First-principles data

formula & space group & system & theory & average nearest-neighbor distance around Hf (CN = 4) [angstrom] \\
\hline
Pb2HfTiN4 & Pmc2_1 & 2/2 superlattice & DFT (PBEsol) & 2.045 \\
Zr2HfTaGe4 & Pmmm & 1/1 superlattice & DFT (PBE) & 2.764 \\